r²SCAN run on CaTi4Sn3O12 in Pmmn finished: formation energy = -2.70 eV atom⁻¹
r²SCAN run on α-Sn4Ir, nonmagnetic calculation finished: formation energy = -0.17 eV atom⁻¹
r2SCAN+rVV10 run on KAg2VO4 in I4/mcm finished: formation energy = -1.61 eV atom⁻¹
vdW-DF-cx run on Pb2BaO3 in P-3 finished: formation energy = -1.66 eV atom⁻¹